Calculated properties

Within PBE, Pt3Cd3Sn2 (Pm) (+3% uniaxial strain along [001], other dimensions held) is found to have an average DOS within approximately ±0.2 eV of the Fermi level of 0.371 states/eV per atom, a strain energy of 4.752 meV per atom and a uniaxial stress (+ tensile, − compressive) of 2.273 GPa.
MgRuSb2 (R3m) was studied in LDA, where its average DOS within approximately ±0.2 eV of the Fermi level equals 0.669 states/eV per atom and its mean carrier speed at the Fermi energy equals 4.397 10⁵ m/s.
Sn2CSi (P3m1) (-1.2% uniaxial strain along [0001]) was studied in PBE, where its average DOS within approximately ±0.2 eV of the Fermi level equals 0.143 states/eV per atom, its strain energy equals 1.618 meV per atom and its uniaxial stress (+ tensile, − compressive) equals -1.902 GPa.
Mg5In (R32) was studied in WC (remark: doubtful), where its average DOS within approximately ±0.2 eV of the Fermi level equals 0.428 states/eV per atom.
orthorhombic BiSbO2Te2 (Cmmm) was studied in PBE+D4, where its average DOS within approximately ±0.2 eV of the Fermi level equals 0.363 states/eV per atom.
Within PBEsol, WMoN2 (P63/mmc) is found to have an average DOS within approximately ±0.2 eV of the Fermi level of 0.344 states/eV per atom, a Hill-averaged shear modulus G_H of 220.9 GPa, a Hill-averaged Young's modulus of 559.4 GPa, a c11 of 654.8 GPa, a c12 of 259.8 GPa and a c13 of 239.2 GPa.
rhombohedral ScNbPS2 (R3m) (ε_biax = -0.5% in the (0001) plane) was studied in PBE+D3(BJ), where its average DOS within approximately ±0.2 eV of the Fermi level equals 0.438 states/eV per atom, its strain energy equals 0.579 meV per atom and its average in-plane normal stress (+ tensile, − compressive) equals -0.899 GPa.
tetragonal intermetallic Y2PdInSn4 (P4/mmm) (uniaxially strained by +3% along [110]) was studied in PBE, where its average DOS within approximately ±0.2 eV of the Fermi level equals 0.520 states/eV per atom, its strain energy equals 3.654 meV per atom and its uniaxial stress (+ tensile, − compressive) equals 1.561 GPa.
Within LDA, monoclinic IrNiGeSi (Pm) is found to have an average DOS within approximately ±0.2 eV of the Fermi level of 0.268 states/eV per atom.
orthorhombic BiVN2F2 (Cmmm) ([001]–[100] shear strain: +6.75%) was studied in PBE, where its average DOS within approximately ±0.2 eV of the Fermi level equals 0.319 states/eV per atom, its spin polarization near E_F equals 11.23 %, its largest atomic spin magnetic moment equals 1.116 μ_B, its strain energy equals 13.51 meV per atom and its shear stress τ equals 4.549 GPa.
Within r2SCAN, orthorhombic HNiO2 (Cmcm) is found to have an average DOS within approximately ±0.2 eV of the Fermi level of 0.275 states/eV per atom.
Within PBEsol, rhombohedral calcium hafnium hydride (CaHfH6) (R-3m) is found to have an average DOS within approximately ±0.2 eV of the Fermi level of 0.053 states/eV per atom.
Within r2SCAN, ZrVN2 (Pmmn) is found to have an average DOS within approximately ±0.2 eV of the Fermi level of 0.487 states/eV per atom.
TiCoGe (P-62m) was studied in PBE, where its average DOS within approximately ±0.2 eV of the Fermi level equals 0.805 states/eV per atom, its spin polarization near E_F equals 11.98 % and its largest atomic spin magnetic moment equals 0.275 μ_B.
Within PBE, hexagonal manganese telluride (MnTe) (P6_3/mmc) ([11-20]–[0001] shear strain: +4.5%) (remark: doubtful) is found to have an average DOS within approximately ±0.2 eV of the Fermi level of 0.211 states/eV per atom.
Within PBE, a nanosheet of tantalum tin selenide (TaSnSe4) (strained -1% along both in-plane axes) is found to have an average DOS within approximately ±0.2 eV of the Fermi level of 0.433 states/eV per atom, a strain energy of 1.627 meV per atom and a mean in-plane stress (σ_xx + σ_yy)/2 (negative in compression) of -0.700 N/m.
tetragonal intermetallic TiFePt3Ni3 (P-4m2) (fixed CoFePt3Ni3 cell) was studied in PBEsol, where its average DOS within approximately ±0.2 eV of the Fermi level equals 0.556 states/eV per atom, its spin polarization near E_F equals -58.60 % and its largest atomic spin magnetic moment equals 3.142 μ_B.
Within PW91, monoclinic tantalum vanadium molybdenum silicide (TaVMoSi6) (P2) (at a pressure of 3 GPa) is found to have an average DOS within approximately ±0.2 eV of the Fermi level of 0.401 states/eV per atom.
Within r2SCAN, orthorhombic ordered W0.5Mo0.5 (Ama2) (remark: doubtful) is found to have an average DOS within approximately ±0.2 eV of the Fermi level of 0.379 states/eV per atom.
Within PBEsol, rhombohedral Sb2MnFeO6 (R3) (remark: not the ground state; doubtful) is found to have an average DOS within approximately ±0.2 eV of the Fermi level of 0.482 states/eV per atom and a spin polarization near E_F of -95.33 %.
Within PBE, rhombohedral CoZnAsBr (R3m) ((0001) plane strained biaxially by +2.4%, remaining dimensions unchanged) is found to have an average DOS within approximately ±0.2 eV of the Fermi level of 0.417 states/eV per atom and a mean carrier speed at the Fermi energy of 3.601 10⁵ m/s.
TaSbCl (P3m1) was studied in r2SCAN, where its average DOS within approximately ±0.2 eV of the Fermi level equals 0.407 states/eV per atom and its mean carrier speed at the Fermi energy equals 5.560 10⁵ m/s.
Within PBEsol+D3(BJ), rock salt AlAs (Fm-3m) is found to have an average DOS within approximately ±0.2 eV of the Fermi level of 0.372 states/eV per atom, a mean carrier speed at the Fermi energy of 7.596 10⁵ m/s and a relative energy vs. the sphalerite-type polymorph of 124.4 meV per atom.
Within PBEsol, β-Zr is found to have an average DOS within approximately ±0.2 eV of the Fermi level of 1.641 states/eV per atom.
Within PBE+rVV10L, Ti (Fm-3m) is found to have an average DOS within approximately ±0.2 eV of the Fermi level of 1.702 states/eV per atom and an energy relative to bcc of -50.21 meV per atom.
Within rSCAN, SnHgSeTe (Pmm2) (+1.5% uniaxial strain along [010]) is found to have an average DOS within approximately ±0.2 eV of the Fermi level of 0.184 states/eV per atom, a mean carrier speed at the Fermi energy of 7.035 10⁵ m/s, a strain energy of 1.620 meV per atom and a uniaxial stress (+ tensile, − compressive) of 1.211 GPa.
monoclinic palladium platinum nickel silicide (PdPt2NiSi4) (Pm) was studied in r2SCAN, where its average DOS within approximately ±0.2 eV of the Fermi level equals 0.260 states/eV per atom.
Within PBE, tetragonal intermetallic NiAl (P4/nmm) (fixed NiCu cell) is found to have an average DOS within approximately ±0.2 eV of the Fermi level of 0.504 states/eV per atom and a mean carrier speed at the Fermi energy of 5.279 10⁵ m/s.
epsilon-Ti2N (uniaxially strained by -1.5% along [100]) was studied in PBE, where its average DOS within approximately ±0.2 eV of the Fermi level equals 0.490 states/eV per atom, its strain energy equals 1.619 meV per atom and its uniaxial stress (+ tensile, − compressive) equals -2.765 GPa.
Within LDA, Ga3Al2N3As2 (R3m) is found to have an average DOS within approximately ±0.2 eV of the Fermi level of 0.185 states/eV per atom.
Within optB88-vdW, hexagonal niobium tungsten telluride (NbWTe4) (P-6m2) (ε_biax = -1% in the (0001) plane) is found to have an average DOS within approximately ±0.2 eV of the Fermi level of 0.610 states/eV per atom.
Na3Bi2 (C2/c) (+2.4% uniaxial strain along [100], other dimensions held) was studied in PBE (remark: doubtful), where its average DOS within approximately ±0.2 eV of the Fermi level equals 0.309 states/eV per atom.